r²SCAN+rVV10//rev-vdW-DF2 gives the decomposition of surface-bound CH3OH to surface-bound CH3 and OH on silicon-terminated TaSi2(10-12) (remark: the same calculation in rev-vdW-DF2 missed its lab check; a structure isn't fully relaxed; a lower path, on which other bonds change too, may exist) an activation energy from the adsorbed reactant of 1.01 eV and an apparent activation energy relative to the gas-phase reactant of 0.33 eV.

HSE predicts that interstitial W in monoclinic HfO2 (P21/c) (charge -3, spin 1/2, about C1 symmetry, nucleus: O with 3 Hf at 2.01 to 2.15 Å, 3.14 Å from the atom with the most spin) (remark: this charge is never the stable one) has a p-projected spin magnetization within the atom's PAW sphere of 0.025 electrons.

HSE06 on r²SCAN geometries predicts that a Zn atom (bonded to 4 O; 3.57 Å from the defect) at an O vacancy (charge +2; the missing O was bonded to 3 Ga; nearest metals Ga at 2.3 Å, Ga at 2.3 Å, Ga at 2.6 Å, Ga at 2.8 Å and Ga at 3.5 Å) in amorphous Ga-Zn-O with Ga:Zn = 5:1 (remark: such values missed their lab check; a learned potential made the glass) has a ⁶⁷Zn quadrupolar coupling constant C_Q of -31.8 MHz.

non-spin-polarized r²SCAN+rVV10//rev-vdW-DF2 in VASP predicts that the surface reaction AlH2F_ads → AlH2_ads + F_ads on single-crystal W(110) (remark: the same calculation in rev-vdW-DF2 missed its lab check; these minima needn't be the lowest) has a forward activation energy from the local minimum immediately preceding the transition state of 0.425 eV and a barrier of the reverse reaction from the nearest minimum on the product side of the transition state of 0.273 eV.

optB88-vdW//rev-vdW-DF2 predicts that the dissociation of adsorbed HCOOH into adsorbed CHOH and O on CO-precovered Ru(0001) (9.8 CO per nm²) (1.02 nm² cell) (remark: the same calculation in rev-vdW-DF2 missed its lab check on clean surfaces' barriers) has an activation energy from the adsorbed reactant of 1.55 eV, a reverse activation barrier from the separately adsorbed products of 1.48 eV and a transition-state energy relative to that on the clean surface, both referenced to the gas phase of 0.52 eV.

HSE06 ΔSCF on r²SCAN+rVV10 geometries gives a surface Al atom (bonded to 3 O, and to F of the adsorbate; 0.6 Å above the adsorbate-free surface's top heavy atom) beside intact adsorbed WF6 on pristine α-Al2O3(0001) (coverage 0.73 per nm²) (remark: its lab check passed, but had no case like this; partly dissociated, with a bond stretched by over 18%; its calibration, in a metal, may not carry over; at best metastable, as a reacted form is lower; a bond of the surface opens) a binding energy E_b of the aluminum 2p3/2 level with respect to the vacuum level of the surface without adsorbates (calibrated to one measured line) of 79.43 eV.

PBEsol molecular dynamics gives one impact of a neutral 15 eV Ar atom on bare Mo(110) slab (incident along the normal, aimed at a point 0.1 Å from the highest Mo atom, on a line that passes 0.10 Å from Mo at the top and 1.47 Å from Mo 2.1 Å below the top, slab at 0 K) (remark: not checked against measurements; one trajectory, not a mean) a reflected Ar kinetic energy of 4.26 eV and a retained energy fraction of reflected Ar of 28.4 %.

transition-state theory on r²SCAN+rVV10 gives the reaction Si-O + NH3 → Si-NH2 + H-O of one molecule with one Si-O bond in amorphous SiOₓ with x = 1.75 (modelled as Si40O70) (at one 1.63 Å bond picked as typical, with the attacked Si bonded to 3 O and 1 Si, and the leaving O to 2 Si at an angle of 144° to the bond) (remark: not checked against measurements; the glass is a bond-switching model; no tunnelling or back reaction) a decadic logarithm of the kinetic prefactor in s⁻¹ with the zero-point vibrational term at 900 °C of 11.1.

HSE06 on r²SCAN geometries gives a Ga atom (neighbours O at 1.81, 1.83, 1.87 and 1.90 Å; nearest metal Zn at 3.05 Å; 4.19 Å from the defect) at an O vacancy (charge +1; the missing O was bonded to 2 Ga and 1 Zn; nearest metals Ga at 1.6 Å, Zn at 2.6 Å, Ga at 2.7 Å, Ga at 3.1 Å and Zn at 3.2 Å) in amorphous Ga-Zn oxide (Ga:Zn = 1:1) (remark: not checked against measurements; a learned potential made the glass; this method's Ga and In couplings were 30 to 70% too small in two measured radicals; the isotropic part lacks core polarization; this form is never the stable one in HSE06) a Ga-69 isotropic HFCC of 91.0 MHz, a ⁶⁹Ga principal HFCC (smallest in magnitude) of 86.0 MHz, a principal ⁶⁹Ga HFCC (middle in magnitude) of 86.0 MHz and a principal ⁶⁹Ga hyperfine coupling constant of largest magnitude of 100 MHz.

HSE06 on r²SCAN geometries predicts that an In atom (neighbours O at 2.03, 2.08, 2.09, 2.25 and 2.49 Å; nearest metal Ga at 3.23 Å; 4.23 Å from the defect) at an O vacancy (charge +1; the missing O was bonded to 1 In, 2 Ga and 1 Zn; nearest metals Ga at 1.8 Å, Zn at 2.1 Å, In at 2.3 Å, Ga at 2.3 Å and Ga at 3.4 Å) in amorphous InGaZnO4 (remark: not checked against measurements; a learned potential made the glass; it may ionize in a larger cell; this method's Ga and In couplings were 30 to 70% too small in two measured radicals; the isotropic part lacks core polarization; this form is never the stable one in HSE06) has an isotropic part of the ¹¹⁵In hyperfine tensor of 249 MHz, a ¹¹⁵In A-tensor principal value (smallest by absolute value) of 244 MHz, a principal ¹¹⁵In hyperfine coupling constant of intermediate magnitude of 245 MHz and a principal ¹¹⁵In hyperfine coupling constant of greatest magnitude of 257 MHz.

PBEsol (partly with r²SCAN force constants) + T-matrix and Boltzmann transport predicts that Be on Al's site in wurtzite AlN (P63mc) (charge -1, no free-carrier scattering, 1e20 defects/cm³, averaged over directions) (remark: the same calculation in r2SCAN missed its lab check on dopants that give free carriers; the defect's scattering is probably a little low) has a κ_lat at 300 K with boundary scattering (L = 20 nm) of 30.9 W/m·K, a κ_lat at 300 K with boundary scattering (L = 100 nm) of 75.3 W/m·K and a κ_lat at 300 K with boundary scattering (L = 1000 nm) of 154 W/m·K.

HSE06-D3(BJ)//r²SCAN+rVV10 gives the reaction O-Si(nPr)(OMe)2* + H2O + H2O → O-Si(nPr)(OH)(OMe)* + MeOH + H2O (co-reactant's ligand exchange; following O-H* + Si(nPr)(OMe)3 → O-Si(nPr)(OMe)2* + MeOH; the grafted Si is bonded to one O of the surface) on α-cristobalite SiO2(101) surface with a single-silanol density of 4.9 nm⁻² (1.63 nm² cell) (remark: r2SCAN+rVV10 missed its lab check on barriers) a transition-state energy relative to the adsorbed state of 1.46 eV, a TS energy vs. separated reactants of 0.27 eV, an activation energy of the reverse reaction starting from the adsorbed products of 1.20 eV and an overall reaction barrier, maximum energy rise from any state to a subsequent state, including product desorption of 1.46 eV.

PBE0-D3(BJ) predicts that the gas-phase reaction Zn(iPr-amd)2 + H2O → Zn(OH)(iPr-amd) + HiPr-amd (iPr-amd: N,N'-diisopropylacetamidinato) (remark: not checked against measurements) has a ΔrH(298 K) of 50.7 kJ/mol and a ΔS(298 K, 1 bar) for the reaction of 59 J/(mol K).

harmonic transition-state theory on RPBE//rev-vdW-DF2 gives the reaction Al(dmap)Cl2* → AlCl2* + dmap* on Al/Ni-terminated NiAl(110) (dmap: 1-dimethylamino-2-propoxide) (remark: DFT didn't follow the whole path) a log10 k_b (s⁻¹ per site, unit coverages) at 300 °C of 9.8 and a log10 of the fraction of gas-phase collisions with the surface that lead to reaction at 300 °C of -13.9.

PBE0-D3(BJ)//ωB97X-D3(BJ) predicts that gaseous SH (name: sulfanyl radical) (remark: not checked against measurements) has a VIE of 10.37 eV, an adiabatic ionization potential of 10.36 eV, a vertical electron affinity of 2.19 eV and a negative-ion vertical detachment energy of 2.19 eV.

GGA-PBEsol predicts that In-doped wurtzite Al0.83Sc0.17N with In on 12.5% of cation sites (stress-free, one quasi-random Al34Sc8In6N48 cell, lowest unconstrained path found for polarization reversal in 48 formula units) (remark: not checked against measurements) has an energy barrier for polarization reversal of 73.6 meV per formula unit.

transition-state theory on rev-vdW-DF2//r²SCAN+rVV10 gives bis(ethylcyclopentadienyl)ruthenium adsorbed on a full inhibitor layer of butylphosphonic acid (bound by BuPO3H2 + H* → PC4H10O3* + H2; 5.1 per nm²), less one molecule per cell, on Si(100)-(2×1):H with one H per dimer atom (1.18 nm² cell, gas at 10 Pa) (remark: not checked against measurements; with estimated vibrations) a log10(θ) at adsorption-desorption equilibrium for the intact molecule, 250 °C, reactions ignored of -8.7.

r²SCAN+rVV10 predicts that HfCp2Cl2 adsorbed on Co(0001), with a full layer of H in fcc hollows (coverage 1.19 per nm², intact) (remark: not checked against measurements) has an adsorption energy (negative if bound) of -0.76 eV.

r²SCAN + transition-state theory with a kT/h prefactor gives N_2O≡Si dangling bond near the Si(001)/Si2N2O interface (3.5 Å into the amorphous Si2N2O from interface 1, total charge 0, reaction: Si• + HF → Si-F + H) (remark: one path at one site in one model; the released atom ends up bonded, not free; an end point may not be fully relaxed; not checked against measurements) a decadic logarithm of the forward rate constant in 1/s, corrected for zero-point energy, at 125 °C of 3.7, a decadic logarithm of the forward rate constant in 1/s, corrected for zero-point energy, at 400 °C of 7.7, a log10 of the ZPE-corrected reverse rate constant in s⁻¹ at 125 °C of -6.2 and a log10 of the ZPE-corrected reverse rate constant in s⁻¹ at 400 °C of 1.8.

ωB97M-V//PBE0-D3(BJ) predicts that the gas-phase reaction Si(nPr)Cl3 + H2O → Si(nPr)Cl2(OH) + HCl (remark: not checked against measurements; the barrier from the reactants' complex may be much higher) has a ΔH^‡ at 298 K for one step, referenced to isolated reactants of 72.6 kJ/mol, a G_TS − ΣG(separated reactants) at 298 K and 1 bar, one step of 120 kJ/mol, a G_TS − ΣG(separated reactants) at 500 K and 1 bar, one step of 153 kJ/mol and a G_TS − ΣG(separated reactants) at 700 K and 1 bar, one step of 185 kJ/mol.

r²SCAN-D4//PBE0-D3(BJ) predicts that the gas-phase reaction Al(N(CH3)2)2(EtCp) → Al(cyclo[C(CH2CH2)CHCHCHCH])(N(CH3)2) + HN(CH3)2 (remark: the same calculation in ωB97M-V missed its lab check on main-group barriers; a bond opens before this saddle, over an unknown barrier) has an activation enthalpy at 298 K (one step) of 143.2 kJ/mol.

ωB97X-D3(BJ) gives the first-order saddle point on the gas-phase ligand-exchange pathway from Ni(CH2CHCH2)2 + AlH3 to NiH(CH2CHCH2) + AlH2(CH2CHCH2) (singlet path, step 2 of 2) a Ni-C bond length (bond that breaks during the reaction) of 2.31 angstrom, a nickel-carbon bond order from Mayer analysis for the bond that the reaction breaks of 0.56, an Al-H bond length (bond that breaks during the reaction) of 1.78 angstrom, an aluminum-hydrogen bond order from Mayer analysis for the bond that the reaction breaks of 0.44, a nickel–hydrogen distance for the bond that the reaction forms of 1.58 angstrom and a nickel-hydrogen bond order from Mayer analysis for the bond that the reaction forms of 0.46.

binary-encounter-Bethe (BEB) theory on Hartree-Fock orbitals with an ωB97M-V threshold predicts that gaseous ZnCl(Me-amd) (name: chloro(N,N'-dimethylacetamidinato)zinc) (remark: not checked against measurements) has an electron collisional ionisation rate coefficient in a Maxwellian plasma with kT_e = 2 eV of 5.5e-16 m³/s, an electron collisional ionisation rate coefficient in a Maxwellian plasma with kT_e = 3 eV of 3.9e-15 m³/s, an electron collisional ionisation rate coefficient in a Maxwellian plasma with kT_e = 5 eV of 2.4e-14 m³/s and an electron collisional ionisation rate coefficient in a Maxwellian plasma with kT_e = 10 eV of 1.3e-13 m³/s.

scalar-relativistic r²SCAN predicts that a single gas-phase pair of neutral He and Fe atoms (lowest electronic state found) has a ΔE from the lowest to the next-lowest electronic configuration found at R = 0.3 Å of 0.90 eV, a ΔE from the lowest to the next-lowest electronic configuration found at R = 1 Å of 0.77 eV, a ΔE from the lowest to the next-lowest electronic configuration found at R = 1.1 Å of 0.54 eV, a ΔE from the lowest to the next-lowest electronic configuration found at R = 1.2 Å of 0.21 eV, a ΔE from the lowest to the next-lowest electronic configuration found at R = 1.3 Å of 0.01 eV and a ΔE from the lowest to the next-lowest electronic configuration found at R = 1.4 Å of 0.09 eV.